rev-vdW-DF2 gives a neutral Pt vacancy in Hf2V3Pt [R-3m] (24-atom cell) a N(E) within ~0.4 eV of EF of 1.095 states/eV per atom.